Simulation summary

| Formula | System | Functional | Remark | Imaginary wavenumber with the rest of the glass held still [cm-1] | Distance from the attacked Ge to the leaving Se [Å] | Distance from the attacked Ge to the molecule's F [Å] | Distance from the molecule's F to the transferred H [Å] | Distance from the leaving Se to the transferred H [Å] |
|---|---|---|---|---|---|---|---|---|
| GeSe glass | reaction Ge-Se + HF → Ge-F + H-Se of one molecule with one Ge-Se bond, at one 2.4 Å bond picked as typical, with the attacked Ge bonded to 2 Se and 2 Ge, and the leaving Se to 2 Ge at an angle of 96° to the bond, at the transition state | r2SCAN+rVV10 | a learned potential made the glass; the attacked bond doesn't fully break | 546 | 2.63 | 2.15 | 1.34 | 1.60 |